## GeV₃OS₄ (P2/m)
r²SCAN+rVV10 results
V/N: 17 A^3/atom

## zincblende LiI
r2SCAN meta-GGA results
magnetic moment: 0.0 μB/atom